Relaxed structures from a DFT study of these cases:
- a Si vacancy with added 3 H near the interface of amorphous SiO2 on amorphous InGaZnO4
- a Si vacancy near the interface of amorphous SiO2 on amorphous InGaZnO4

They can include metastable forms and reference structures, such as a clean host or a free molecule. Learned potentials proposed many of the starting structures, and made any amorphous part.

A periodic cell (Ga20H3In20O150Si34Zn20, charge +2, net moment 1 μB), relaxed in HSE06:
247
Lattice="11 0 0 0 11 0 0 0 26.3236" pbc="T T T"
O 4.724 10.339 0.024
Si 9.29 10.1 0.052
O 7.599 9.999 0.158
O 9.755 0.566 0.356
O 6.704 1.932 0.443
Zn 8.838 2.157 0.543
Zn 0.443 5.844 0.526
O 1.547 7.529 0.508
O 4.618 3.794 0.581
Ga 6.247 0.187 0.693
O 2.137 2.532 0.702
O 2.096 10.46 0.811
In 5.379 5.837 0.898
O 9.544 6.076 0.986
O 6.661 7.471 1.088
O 9.987 9.08 1.133
Zn 3.002 3.908 1.941
In 8.624 7.626 1.858
Ga 0.904 8.789 1.869
O 9.081 3.285 2.09
In 1.893 1.052 2.164
O 1.075 4.798 2.154
O 6.007 10.845 2.46
O 4.306 5.484 2.669
Zn 4.566 9.46 2.664
Ga 10.698 3.682 2.801
O 2.675 8.523 2.828
O 10.95 7.572 3.086
O 0.698 10.306 3.14
O 5.977 2.929 3.184
O 0.47 2.095 3.305
Zn 7.838 2.603 3.34
O 3.144 2.557 3.394
O 3.477 10.991 3.353
O 8.139 8.606 3.615
Zn 3.649 7.06 3.719
Ga 5.549 4.6 3.784
Zn 0.818 5.987 3.811
Zn 7.431 10.386 3.756
O 7.003 5.723 3.893
In 5.005 1.287 3.99
O 8.528 0.965 4.119
Ga 2.215 9.895 4.137
O 5.097 8.321 4.228
O 10.316 4.653 4.4
In 10.597 0.68 4.571
Zn 6.828 7.513 4.777
In 9.936 8.264 4.759
O 2.382 6.244 4.949
Ga 2.467 2.223 5.091
O 6.232 0.011 5.227
In 8.398 5.043 5.327
O 1.644 0.586 5.418
O 4.762 4.667 5.444
O 7.299 3.288 5.574
O 2.572 9.11 5.72
O 10.037 10.034 5.712
O 4.127 1.844 5.887
O 8.613 7.03 5.851
Zn 5.08 9.481 5.879
O 1.762 3.649 6.02
In 7.917 1.317 6.216
O 10.091 1.953 6.206
Zn 10.829 3.752 6.154
Ga 3.086 4.956 6.224
O 0.195 7.239 6.156
Ga 1.951 7.57 6.48
Ga 5.645 3.624 6.745
O 6.209 8.076 6.832
O 9.476 4.867 7.261
In 2.037 10.58 7.271
O 3.133 6.446 7.399
O 6.136 1.935 7.495
Ga 9.97 6.745 7.464
O 4.242 10.242 7.505
Ga 4.517 1.073 7.638
Zn 9.887 10.024 7.629
O 3.893 3.954 7.741
O 6.553 5.004 7.682
Zn 5.282 6.59 7.801
O 7.869 10.734 7.763
Ga 7.439 8.873 7.934
Zn 10.498 1.812 8.194
O 1.715 8.69 8.246
O 8.595 2.281 8.327
O 9.177 8.269 8.259
O 0.306 0.056 8.384
O 2.807 1.325 8.431
Ga 7.979 4.06 8.508
Ga 2.55 3.137 8.652
O 0.709 3.34 8.812
O 0.353 6.271 8.773
Ga 7.073 1.207 9.089
O 4.478 7.609 9.328
In 2.285 7.002 9.404
O 5.188 0.695 9.592
Ga 10.803 4.755 9.612
In 4.777 9.646 9.599
O 6.818 8.915 9.68
O 6.801 3.138 9.815
O 8.953 4.91 9.88
Zn 0.983 9.623 9.922
O 3.357 3.177 10.428
Zn 5.229 3.858 10.648
O 7.805 0.541 10.681
O 2.947 10.113 10.705
O 3.348 5.859 10.844
O 10.371 10.191 10.832
In 3.215 1.131 10.871
In 8.423 9.479 10.87
O 6.194 5.666 11.003
Ga 4.87 6.891 11.01
O 1.4 8.023 11.157
O 0.474 4.99 11.336
Ga 8.012 5.71 11.295
O 9.91 2.389 11.376
In 7.889 2.469 11.471
Zn 2.341 4.408 11.605
Ga 10.672 0.765 11.747
O 8.932 7.214 11.753
O 1.367 1.443 11.923
O 4.761 8.462 11.993
O 5.936 2.662 12.324
In 0.106 6.934 12.348
Zn 10.398 3.855 12.581
O 8.162 4.353 12.578
In 2.712 8.88 12.695
O 7.633 9.429 12.789
O 3.728 1.386 12.958
O 10.003 0.06 13.39
O 5.992 0.201 13.429
Si 5.24 1.643 13.445
Ga 5.769 9.281 13.38
O 2.208 6.841 13.507
Zn 7.984 0.133 13.647
O 2.402 4.148 13.551
O 4.591 5.488 13.615
O 10.379 5.519 13.73
Zn 8.452 7.85 13.71
O 10.371 8.385 13.709
O 1.401 10.1 13.765
In 1.9 1.923 13.915
O 8.295 2.002 14.094
Si 10.86 9.862 14.141
O 10.912 2.74 14.159
In 6.95 3.748 14.173
Si 2.872 5.559 14.185
O 6.562 7.909 14.376
O 4.109 9.325 14.404
O 5.477 5.396 14.564
O 5.461 2.503 14.785
Si 9.577 2.467 14.998
Si 9.826 5.394 15.212
H 6.121 7.585 15.163
O 8.948 3.988 15.411
O 8.724 6.588 15.401
O 10.375 10.032 15.694
O 2.251 1.654 15.84
O 3.09 5.621 15.755
Si 4.231 9.608 16.005
H 8.056 6.641 16.115
O 0.039 5.399 16.233
O 5.443 10.66 16.187
O 9.838 1.551 16.278
O 7.939 10.834 16.482
O 4.766 8.239 16.713
O 2.918 10.221 16.705
Si 9.547 10.995 16.682
Si 2.547 0.772 17.125
O 4.395 3.76 17.128
Si 6.532 0.224 17.224
Si 3.43 5.039 17.232
O 6.714 6.562 17.282
O 6.318 1.821 17.416
Si 0.497 5.369 17.773
O 1.98 4.726 17.88
Si 5.337 7.285 17.877
O 3.803 1.354 17.983
Si 4.937 2.491 17.98
H 7.159 6.061 17.973
O 1.299 0.786 18.144
O 4.22 6.147 18.109
O 9.953 10.686 18.196
O 0.498 6.907 18.271
O 10.412 4.501 18.581
O 6.439 10.524 18.673
Si 10.983 0.622 19.041
O 5.812 8.053 19.215
O 10.147 1.982 19.269
O 5.293 3.023 19.463
O 2.53 8.08 19.527
Si 1.097 7.348 19.701
Si 10.285 3.474 19.828
Si 5.848 9.578 19.835
O 4.301 9.879 20.201
O 3.091 3.994 20.499
O 0.121 8.37 20.474
O 0.356 10.986 20.458
O 1.304 6.003 20.552
O 0.614 3.503 20.72
Si 4.665 3.788 20.726
O 9.006 3.935 20.708
Si 3.303 8.757 20.788
O 5.291 5.279 20.867
Si 1.73 4.566 21.125
O 6.663 9.759 21.2
Si 0.615 9.666 21.333
O 4.055 7.588 21.619
O 2.184 9.481 21.695
Si 5.01 6.36 22.042
O 4.91 2.947 22.07
Si 8.757 3.901 22.306
O 6.458 6.938 22.398
O 7.481 2.985 22.617
O 1.858 4.751 22.712
O 10.823 9.775 22.708
Si 6.732 10.328 22.737
O 8.884 8.005 22.799
O 6.035 0.778 22.884
O 8.504 5.382 22.949
Si 6.053 2.37 23.047
O 10.121 3.399 22.998
O 8.319 10.57 23.002
Si 7.841 6.849 23.186
O 4.332 5.556 23.296
Si 9.407 9.443 23.364
O 6.1 9.316 23.799
Si 2.889 5.076 23.895
O 5.701 2.82 24.562
Si 10.54 3.469 24.562
O 2.36 6.364 24.735
O 0.704 2.385 24.817
O 2.945 3.713 24.777
O 7.578 6.897 24.793
O 9.627 9.407 24.953
O 2.941 0.939 25.103
O 10.865 4.962 25.143
O 2.807 9.113 25.06
O 9.102 3.217 25.307
Si 2.213 2.388 25.41
In 6.202 8.452 25.603
In 8.679 5.283 25.662
Si 2.745 7.61 25.699
Si 3.126 10.502 25.874
Si 5.912 3.228 26.108
O 4.299 7.322 26.175
O 6.833 4.573 26.287

A periodic cell (Ga20H3In20O150Si34Zn20, charge +2, net moment 1 μB), relaxed in HSE06:
247
Lattice="11 0 0 0 11 0 0 0 26.3236" pbc="T T T"
Si 9.333 10.077 0.069
O 7.643 9.961 0.17
O 9.786 0.541 0.4
O 6.739 1.89 0.43
O 1.578 7.488 0.526
Zn 8.87 2.138 0.561
O 4.664 3.745 0.568
Zn 0.452 5.804 0.586
Ga 6.288 0.146 0.715
O 2.182 2.5 0.735
O 2.19 10.447 0.831
In 5.405 5.789 0.907
O 9.548 6.038 1.006
O 6.668 7.44 1.093
O 10.021 9.033 1.131
In 8.631 7.608 1.851
Ga 0.93 8.723 1.908
Zn 3.003 3.875 1.983
O 9.071 3.223 2.148
In 1.905 1.005 2.199
O 1.054 4.734 2.199
O 6.02 10.779 2.476
O 4.319 5.412 2.674
Zn 4.591 9.399 2.748
Ga 10.694 3.608 2.863
O 2.713 8.472 2.858
O 10.965 7.502 3.09
O 0.736 10.258 3.125
O 5.984 2.841 3.211
O 0.456 2.013 3.328
Zn 7.843 2.479 3.381
O 3.492 10.95 3.395
O 3.13 2.548 3.467
O 8.148 8.554 3.632
Zn 3.66 6.992 3.747
Ga 5.532 4.51 3.813
Zn 7.401 10.308 3.826
O 6.995 5.609 3.929
Zn 0.783 5.912 3.876
In 5.019 1.217 4.037
O 8.525 0.862 4.211
Ga 2.218 9.847 4.167
O 5.123 8.23 4.298
O 10.347 4.518 4.506
In 10.604 0.633 4.639
Zn 6.835 7.408 4.822
In 9.927 8.178 4.763
O 2.39 6.148 4.937
Ga 2.526 2.195 5.175
O 6.18 10.917 5.277
O 1.687 0.571 5.432
In 8.393 4.927 5.359
O 4.739 4.588 5.481
O 7.244 3.186 5.644
O 2.581 9.032 5.736
O 10.412 9.878 5.724
O 8.571 6.947 5.821
O 4.216 1.877 5.942
Zn 5.068 9.351 5.991
O 0.151 7.045 6.109
In 7.864 1.247 6.329
O 10.046 1.872 6.294
O 1.847 3.546 6.304
Zn 10.822 3.665 6.344
Ga 3.116 4.979 6.268
Ga 1.862 7.523 6.493
Ga 5.617 3.523 6.769
O 6.217 7.998 6.991
O 9.388 4.804 7.306
In 1.968 10.504 7.268
O 2.948 6.366 7.443
Ga 9.928 6.659 7.473
Zn 9.943 9.879 7.599
O 4.226 10.19 7.578
O 8.068 10.595 7.596
Ga 4.475 1.015 7.69
O 6.111 1.848 7.657
O 6.516 4.894 7.768
O 3.979 3.872 7.943
Ga 7.472 8.889 7.983
O 1.554 8.643 8.203
O 2.707 1.258 8.273
Zn 10.318 1.671 8.298
Zn 5.605 6.608 8.27
O 9.164 8.158 8.266
Ga 2.318 3.05 8.401
O 8.472 2.262 8.478
O 0.262 10.995 8.46
Ga 7.928 4.039 8.635
O 0.477 3.289 8.709
O 0.278 6.205 8.783
Ga 6.889 1.43 9.41
In 2.2 6.964 9.363
O 4.299 7.668 9.398
Ga 10.713 4.709 9.639
O 5.022 0.741 9.739
O 6.777 9.089 9.705
In 4.704 9.658 9.685
Zn 4.791 3.985 9.875
Zn 0.796 9.609 9.924
O 8.884 4.951 9.957
O 6.637 3.222 10.052
O 2.931 3.067 10.227
O 6.228 6.097 10.445
O 3.367 5.624 10.583
O 7.792 0.691 10.847
O 2.824 10.14 10.787
In 3.022 1.154 10.883
O 10.21 10.24 10.874
Ga 4.686 6.808 11.099
O 1.321 8.014 11.1
In 8.241 9.618 11.057
Ga 7.883 5.924 11.197
O 0.438 5.017 11.318
O 9.714 2.564 11.539
Zn 2.281 4.32 11.543
Ga 10.399 0.863 11.733
O 8.827 7.418 11.737
O 1.159 1.425 11.944
In 7.69 2.699 11.895
O 4.64 8.453 11.971
O 4.868 3.619 12.069
In 0.053 6.941 12.329
H 4.567 4.488 12.446
O 7.592 4.72 12.62
In 2.598 8.953 12.638
Zn 10.681 3.81 12.682
O 6.185 1.526 12.867
O 3.599 1.519 13.062
O 7.282 9.644 13.096
Si 4.918 2.414 13.196
O 4.445 5.888 13.156
O 9.837 0.076 13.385
O 2.316 4.349 13.463
O 2.087 7.038 13.53
Ga 5.692 8.72 13.462
Zn 7.68 0.398 13.749
O 10.247 5.524 13.658
Zn 8.471 7.913 13.727
O 10.357 8.454 13.672
O 1.331 10.254 13.806
In 1.673 1.53 13.982
Si 2.973 5.737 13.95
In 6.277 5.316 14.059
O 6.654 7.32 14.112
Si 10.755 9.945 14.122
O 8.285 2.144 14.168
O 10.928 2.711 14.274
O 4.178 9.292 14.413
O 5.237 3.388 14.526
Si 9.522 2.587 15.087
Si 9.918 5.447 15.222
H 4.842 3.324 15.43
O 3.394 5.664 15.546
O 8.946 6.747 15.487
O 9.116 4.096 15.594
O 10.382 10.089 15.701
O 2.359 1.722 15.851
Si 4.242 9.665 15.999
O 0.232 5.533 16.124
O 5.472 10.71 16.103
O 9.8 1.605 16.341
O 6.273 5.585 16.342
H 8.4 6.83 16.276
O 7.94 10.835 16.453
Si 9.543 0.049 16.683
O 2.925 10.288 16.662
O 4.692 8.342 16.821
O 4.412 3.676 16.968
Si 3.521 5.05 17.035
O 6.668 6.615 17.029
Si 2.552 0.822 17.144
Si 6.549 0.231 17.19
O 6.292 1.823 17.353
O 2.097 4.743 17.708
Si 0.61 5.391 17.674
Si 5.276 7.325 17.889
O 3.802 1.37 18.047
Si 4.944 2.494 17.981
O 4.306 6.074 18.039
O 1.282 0.805 18.125
O 9.931 10.706 18.2
O 0.619 6.9 18.256
O 10.56 4.49 18.498
O 6.452 10.517 18.627
Si 10.968 0.64 19.039
O 5.96 8.015 19.158
O 10.149 2.008 19.273
O 5.334 3.127 19.395
O 2.642 8.02 19.545
Si 1.185 7.322 19.699
Si 10.354 3.513 19.78
Si 5.938 9.552 19.813
O 4.39 9.822 20.164
O 0.215 8.37 20.442
O 0.362 10.991 20.444
O 3.136 3.975 20.489
O 1.359 5.987 20.567
O 0.675 3.486 20.688
Si 4.714 3.825 20.711
O 9.11 4.021 20.689
Si 3.372 8.749 20.804
O 5.3 5.323 20.866
Si 1.781 4.543 21.13
O 6.756 9.74 21.167
Si 0.669 9.674 21.309
O 2.249 9.529 21.647
O 4.117 7.616 21.682
O 5.008 2.947 22.017
Si 5.054 6.363 22.083
Si 8.842 3.923 22.287
O 6.513 6.918 22.422
O 7.567 2.989 22.561
O 1.913 4.712 22.715
O 10.898 9.743 22.697
Si 6.819 10.32 22.716
O 6.122 0.774 22.822
O 8.942 8.001 22.81
Si 6.144 2.367 23.008
O 10.19 3.404 23.002
O 8.566 5.381 22.974
O 8.405 10.569 22.966
Si 7.899 6.848 23.21
O 4.373 5.537 23.316
Si 9.479 9.438 23.364
O 6.194 9.311 23.78
Si 2.924 5.057 23.913
O 5.784 2.802 24.525
Si 10.586 3.448 24.577
O 2.382 6.355 24.723
O 0.75 2.364 24.839
O 2.981 3.699 24.801
O 7.631 6.899 24.812
O 9.689 9.429 24.951
O 2.995 0.927 25.113
O 2.839 9.09 25.073
O 10.904 4.938 25.172
O 9.146 3.182 25.311
Si 2.259 2.367 25.44
In 6.216 8.444 25.606
In 8.715 5.257 25.663
Si 2.77 7.584 25.71
Si 3.186 10.482 25.879
Si 5.958 3.191 26.089
O 4.326 7.281 26.172
O 6.871 4.543 26.275
O 4.801 10.304 26.29

A periodic cell (Ga20H3In20O150Si34Zn20, charge +1), relaxed in HSE06:
247
Lattice="11 0 0 0 11 0 0 0 26.3236" pbc="T T T"
Si 9.333 10.079 0.067
O 7.645 9.954 0.179
O 9.78 0.541 0.414
O 6.742 1.885 0.423
O 1.585 7.484 0.527
Zn 8.867 2.142 0.58
O 4.675 3.737 0.555
Zn 0.452 5.799 0.595
Ga 6.291 0.142 0.72
O 2.191 2.505 0.739
O 2.209 10.457 0.834
In 5.407 5.778 0.898
O 9.547 6.034 1.005
O 6.675 7.427 1.074
O 10.029 9.024 1.115
In 8.632 7.608 1.845
Ga 0.934 8.711 1.918
Zn 2.994 3.878 2
In 1.905 1.006 2.206
O 9.053 3.225 2.168
O 1.043 4.729 2.21
O 6.016 10.771 2.478
O 4.316 5.404 2.668
Zn 4.59 9.395 2.77
Ga 10.68 3.606 2.879
O 2.713 8.467 2.866
O 10.961 7.494 3.092
O 0.738 10.253 3.119
O 5.97 2.83 3.211
O 0.434 2.001 3.316
Zn 7.833 2.486 3.417
O 3.49 10.946 3.404
O 3.112 2.544 3.477
O 8.147 8.556 3.621
Ga 5.526 4.501 3.818
Zn 3.654 6.983 3.757
Zn 7.396 10.307 3.84
O 6.99 5.597 3.933
Zn 0.771 5.905 3.903
In 5.016 1.209 4.055
O 8.519 0.859 4.228
Ga 2.211 9.848 4.178
O 5.121 8.218 4.31
O 10.338 4.512 4.523
In 10.599 0.636 4.653
Zn 6.831 7.402 4.825
In 9.918 8.173 4.766
O 2.389 6.136 4.94
Ga 2.529 2.192 5.194
O 6.17 10.901 5.285
O 1.684 0.567 5.433
In 8.381 4.928 5.384
O 4.733 4.579 5.484
O 7.236 3.179 5.637
O 2.582 9.024 5.739
O 10.437 9.867 5.718
O 8.554 6.953 5.811
O 4.216 1.868 5.951
Zn 5.066 9.335 6.02
O 0.141 7.031 6.106
O 10.042 1.872 6.307
O 1.842 3.545 6.312
Ga 3.117 4.98 6.285
In 7.863 1.257 6.355
Zn 10.815 3.669 6.385
Ga 1.844 7.528 6.513
Ga 5.611 3.529 6.789
O 6.217 7.996 7.022
O 9.38 4.815 7.318
In 1.972 10.499 7.279
O 2.917 6.362 7.454
Ga 9.937 6.654 7.495
Zn 9.963 9.866 7.598
O 4.219 10.187 7.595
O 8.095 10.584 7.567
Ga 4.474 1.011 7.715
O 6.107 1.853 7.673
O 6.526 4.898 7.765
O 3.971 3.874 7.942
Ga 7.477 8.899 7.995
O 1.532 8.639 8.195
O 2.698 1.265 8.259
Zn 10.301 1.665 8.322
O 9.168 8.156 8.261
Ga 2.3 3.054 8.397
Zn 5.651 6.621 8.354
O 8.459 2.275 8.491
O 0.262 10.998 8.462
O 0.453 3.297 8.701
Ga 7.908 4.05 8.684
O 0.276 6.198 8.798
In 2.201 6.97 9.382
O 4.284 7.667 9.425
Ga 6.87 1.457 9.454
O 5.008 0.745 9.748
Ga 10.696 4.71 9.667
O 6.783 9.126 9.709
In 4.699 9.65 9.724
Zn 4.756 3.991 9.903
O 8.867 4.968 9.993
Zn 0.791 9.63 9.95
O 6.618 3.25 10.071
O 2.898 3.065 10.214
O 6.234 6.146 10.43
O 3.378 5.61 10.575
O 2.79 10.147 10.774
O 7.796 0.728 10.866
In 2.993 1.159 10.892
O 10.194 10.274 10.87
O 1.308 8.021 11.099
In 8.232 9.646 11.091
Ga 4.683 6.79 11.16
O 0.446 5.022 11.327
Ga 7.854 5.937 11.262
O 9.693 2.605 11.564
Zn 2.292 4.319 11.555
Ga 10.365 0.895 11.746
O 8.834 7.43 11.743
O 1.133 1.439 11.941
O 4.633 8.49 11.945
In 7.671 2.754 11.96
O 4.812 3.607 12.06
In 0.042 6.945 12.336
H 4.628 4.498 12.469
In 2.598 8.961 12.649
Zn 10.707 3.823 12.713
O 7.491 4.759 12.675
O 6.173 1.544 12.878
O 3.582 1.485 13.028
O 4.462 5.894 13.132
O 7.274 9.71 13.078
Si 4.884 2.41 13.197
O 9.831 0.086 13.393
Ga 5.693 8.779 13.438
O 2.306 4.365 13.464
O 2.095 7.045 13.508
O 10.234 5.531 13.665
O 10.352 8.46 13.678
Zn 7.656 0.431 13.79
Zn 8.473 7.905 13.758
O 1.321 10.256 13.801
Si 2.988 5.747 13.937
In 1.671 1.504 13.983
O 6.651 7.377 14.02
Si 10.745 9.952 14.124
O 8.297 2.164 14.184
O 10.944 2.695 14.279
In 6.271 5.374 14.264
O 4.167 9.326 14.383
O 5.138 3.352 14.527
Si 9.541 2.593 15.104
Si 9.891 5.475 15.236
H 4.737 3.283 15.423
O 3.404 5.688 15.524
O 8.885 6.738 15.496
O 9.161 4.092 15.619
O 10.383 10.089 15.704
O 2.369 1.666 15.846
Si 4.275 9.642 15.987
O 0.222 5.595 16.116
O 5.475 10.732 16.069
H 8.187 6.73 16.196
O 9.819 1.601 16.35
O 6.335 5.337 16.328
O 7.941 10.859 16.433
Si 9.542 0.049 16.685
O 4.787 8.325 16.747
O 2.955 10.241 16.678
O 4.326 3.655 16.972
Si 3.566 5.104 17.027
O 6.78 6.546 16.975
Si 2.575 0.775 17.144
Si 6.541 0.253 17.166
O 6.282 1.844 17.323
O 2.121 4.863 17.707
Si 0.609 5.43 17.661
Si 5.48 7.26 17.737
O 3.816 1.342 18.045
Si 4.93 2.501 17.957
O 4.384 6.111 17.998
O 1.297 0.761 18.122
O 9.928 10.697 18.202
O 0.524 6.918 18.288
O 10.608 4.461 18.476
O 6.455 10.551 18.609
Si 10.981 0.621 19.033
O 6.062 8.012 19.053
O 10.173 1.994 19.269
O 5.322 3.112 19.384
O 2.591 7.985 19.536
Si 1.13 7.316 19.716
Si 5.962 9.507 19.739
Si 10.387 3.501 19.762
O 4.403 9.751 20.086
O 0.374 10.987 20.448
O 3.154 4.034 20.489
O 0.19 8.374 20.483
O 1.296 5.981 20.59
O 0.702 3.461 20.686
Si 4.728 3.825 20.695
O 9.145 4.013 20.678
Si 3.376 8.711 20.752
O 5.362 5.3 20.875
Si 1.779 4.55 21.127
O 6.742 9.714 21.128
Si 0.693 9.676 21.317
O 4.122 7.583 21.643
O 2.28 9.518 21.62
O 5.003 2.935 22.004
Si 5.074 6.353 22.066
Si 8.855 3.921 22.269
O 6.519 6.929 22.431
O 7.571 2.996 22.542
O 1.915 4.705 22.717
O 10.935 9.756 22.718
Si 6.83 10.306 22.663
O 6.143 0.767 22.784
O 8.971 7.997 22.805
O 8.422 10.558 22.901
Si 6.151 2.358 22.981
O 10.19 3.398 23.008
O 8.577 5.382 22.955
Si 7.917 6.851 23.197
O 4.381 5.536 23.305
Si 9.496 9.446 23.344
O 6.225 9.319 23.764
Si 2.933 5.06 23.903
O 5.795 2.78 24.508
Si 10.591 3.447 24.58
O 2.39 6.359 24.715
O 0.76 2.368 24.844
O 2.989 3.706 24.803
O 7.654 6.902 24.802
O 9.675 9.456 24.937
O 3.004 0.933 25.114
O 2.841 9.093 25.076
O 10.908 4.939 25.173
O 9.158 3.177 25.325
Si 2.27 2.375 25.443
In 6.229 8.442 25.587
In 8.721 5.257 25.654
Si 2.775 7.584 25.707
Si 3.197 10.487 25.877
Si 5.966 3.182 26.069
O 6.874 4.538 26.248
O 4.332 7.28 26.167
O 4.813 10.305 26.273

A periodic cell (Ga20H3In20O150Si34Zn20, charge +1), relaxed in HSE06:
247
Lattice="11 0 0 0 11 0 0 0 26.3236" pbc="T T T"
Si 9.299 10.097 0.051
O 7.608 9.994 0.152
O 9.753 0.568 0.35
O 6.709 1.928 0.437
Zn 0.444 5.84 0.546
O 1.551 7.53 0.513
Zn 8.84 2.159 0.575
O 4.627 3.793 0.573
Ga 6.261 0.183 0.699
O 2.158 2.534 0.707
O 2.135 10.476 0.816
In 5.384 5.833 0.904
O 9.542 6.08 0.981
O 6.661 7.471 1.088
O 9.992 9.077 1.133
In 8.624 7.627 1.863
Ga 0.912 8.771 1.895
Zn 3.002 3.907 1.961
O 9.06 3.285 2.119
In 1.91 1.051 2.178
O 1.069 4.79 2.164
O 6.017 10.824 2.46
O 4.306 5.471 2.67
Zn 4.584 9.444 2.701
Ga 10.69 3.674 2.815
O 2.686 8.515 2.839
O 10.95 7.556 3.09
O 0.714 10.296 3.138
O 5.967 2.908 3.173
O 0.449 2.072 3.277
O 3.133 2.547 3.408
Zn 7.836 2.607 3.404
O 3.494 10.981 3.365
O 8.142 8.598 3.619
Zn 3.652 7.047 3.739
Ga 5.548 4.579 3.788
Zn 0.812 5.973 3.846
Zn 7.436 10.375 3.775
O 7 5.703 3.9
In 5.017 1.272 4.014
O 8.533 0.947 4.142
Ga 2.224 9.895 4.152
O 5.106 8.297 4.251
O 10.317 4.641 4.412
In 10.608 0.676 4.583
Zn 6.835 7.493 4.802
In 9.937 8.25 4.769
O 2.388 6.234 4.957
Ga 2.493 2.219 5.124
O 6.23 10.982 5.237
O 1.662 0.581 5.418
O 4.755 4.636 5.441
In 8.391 5.027 5.351
O 7.303 3.256 5.545
O 2.575 9.099 5.727
O 10.082 10.017 5.716
O 8.605 7.02 5.841
O 4.152 1.839 5.909
Zn 5.084 9.453 5.917
O 1.77 3.648 6.028
O 0.199 7.207 6.148
In 7.933 1.308 6.247
O 10.109 1.945 6.215
Zn 10.838 3.748 6.18
Ga 3.093 4.962 6.243
Ga 1.946 7.572 6.511
Ga 5.623 3.595 6.755
O 6.216 8.052 6.866
O 9.481 4.858 7.254
In 2.048 10.57 7.287
O 3.143 6.451 7.41
O 6.143 1.921 7.508
Ga 9.987 6.724 7.478
O 4.243 10.213 7.532
Zn 9.902 10.011 7.637
Ga 4.535 1.036 7.684
O 6.559 4.974 7.671
O 3.893 3.954 7.753
O 7.896 10.72 7.762
Zn 5.299 6.58 7.885
Ga 7.452 8.866 7.953
Zn 10.5 1.806 8.218
O 9.193 8.252 8.245
O 1.697 8.676 8.242
O 8.593 2.276 8.317
O 0.313 0.052 8.386
O 2.809 1.319 8.416
Ga 7.963 4.044 8.545
Ga 2.553 3.125 8.664
O 0.708 3.336 8.817
O 0.371 6.247 8.764
Ga 7.077 1.216 9.125
In 2.292 7.002 9.424
O 4.477 7.582 9.4
O 5.195 0.671 9.599
Ga 10.799 4.751 9.627
O 6.845 8.922 9.694
In 4.796 9.614 9.679
O 6.806 3.115 9.843
O 8.949 4.943 9.861
Zn 0.984 9.628 9.949
O 3.352 3.153 10.428
O 7.803 0.542 10.702
Zn 5.222 3.85 10.67
O 2.929 10.119 10.707
O 3.313 5.819 10.841
O 10.376 10.226 10.837
In 3.184 1.125 10.919
O 6.189 5.66 10.933
In 8.439 9.478 10.909
Ga 4.826 6.833 11.132
O 1.393 8.024 11.154
O 0.451 4.991 11.35
Ga 7.998 5.721 11.294
O 9.873 2.412 11.351
In 7.849 2.446 11.559
Zn 2.308 4.373 11.609
O 8.914 7.235 11.745
Ga 10.654 0.805 11.758
O 1.34 1.511 11.935
O 4.768 8.493 11.982
O 5.862 2.66 12.333
In 0.131 6.934 12.392
Zn 10.316 3.888 12.575
O 8.12 4.357 12.563
In 2.707 8.862 12.729
O 7.646 9.478 12.811
O 3.679 1.355 12.993
O 9.987 0.096 13.394
O 5.958 0.19 13.425
O 4.586 5.718 13.429
Ga 5.775 9.269 13.407
Si 5.196 1.623 13.469
O 2.433 4.16 13.54
O 2.183 6.834 13.488
Zn 7.955 0.159 13.698
O 10.31 5.547 13.729
Zn 8.433 7.865 13.712
O 10.352 8.413 13.698
O 1.386 10.105 13.738
In 1.876 2.043 13.928
O 8.221 2.051 14.055
O 10.844 2.78 14.148
Si 3.02 5.584 14.096
Si 10.85 9.888 14.125
In 6.765 3.863 14.153
O 5.636 5.599 14.408
O 4.091 9.302 14.411
O 6.596 7.979 14.459
H 6.126 7.122 14.57
O 5.416 2.466 14.806
Si 9.494 2.519 14.974
Si 9.775 5.417 15.219
O 8.884 4.027 15.413
O 8.726 6.643 15.441
O 3.182 5.622 15.687
O 10.387 10.068 15.686
O 2.183 1.716 15.855
Si 4.2 9.611 16.007
H 8.002 6.692 16.104
O 9.765 1.587 16.248
O 0.015 5.388 16.214
O 5.417 10.663 16.177
O 7.922 10.822 16.434
Si 9.526 0.025 16.648
O 2.881 10.268 16.661
O 4.673 8.287 16.803
Si 2.519 0.807 17.109
O 4.428 3.753 17.101
Si 6.522 0.204 17.201
Si 3.474 5.044 17.162
O 6.734 6.608 17.278
O 6.322 1.796 17.426
Si 0.526 5.361 17.73
O 2.014 4.731 17.806
Si 5.337 7.293 17.862
O 3.787 1.37 17.967
Si 4.941 2.487 17.96
H 7.206 6.173 17.995
O 4.25 6.123 18.089
O 1.286 0.801 18.154
O 0.531 6.897 18.244
O 9.919 10.723 18.17
O 10.462 4.501 18.583
O 6.456 10.488 18.648
Si 10.96 0.631 19.029
O 5.816 8.025 19.234
O 10.135 1.994 19.287
O 5.294 3.016 19.451
O 2.552 8.071 19.516
Si 1.122 7.334 19.675
Si 10.301 3.487 19.829
Si 5.863 9.557 19.82
O 4.32 9.877 20.198
O 0.318 10.968 20.44
O 3.094 3.971 20.504
O 1.327 5.994 20.536
O 0.138 8.35 20.451
O 0.62 3.496 20.739
Si 4.671 3.78 20.712
O 9.029 3.967 20.716
Si 3.315 8.758 20.774
O 5.283 5.276 20.863
Si 1.741 4.561 21.124
O 6.68 9.758 21.186
Si 0.614 9.653 21.307
O 4.056 7.593 21.626
O 2.187 9.492 21.664
Si 5.011 6.359 22.034
O 4.93 2.944 22.06
Si 8.772 3.906 22.311
O 6.466 6.926 22.387
O 7.5 2.98 22.609
O 1.866 4.764 22.71
O 10.835 9.747 22.693
Si 6.748 10.322 22.723
O 8.889 7.996 22.804
O 6.055 0.774 22.88
Si 6.069 2.367 23.039
O 10.129 3.399 23.013
O 8.507 5.377 22.976
O 8.336 10.563 22.989
Si 7.838 6.848 23.193
O 4.34 5.561 23.297
Si 9.42 9.435 23.359
O 6.122 9.305 23.784
Si 2.895 5.085 23.895
O 5.718 2.82 24.554
Si 10.549 3.467 24.578
O 2.365 6.373 24.734
O 0.717 2.385 24.826
O 2.951 3.721 24.776
O 7.572 6.902 24.797
O 9.644 9.411 24.948
O 2.959 0.948 25.097
O 2.814 9.118 25.064
O 10.875 4.962 25.152
O 9.117 3.212 25.329
Si 2.229 2.394 25.416
In 6.197 8.461 25.605
In 8.683 5.284 25.658
Si 2.748 7.615 25.704
Si 3.148 10.51 25.871
Si 5.922 3.225 26.104
O 4.301 7.322 26.179
O 6.84 4.572 26.283
O 4.753 10.341 26.312
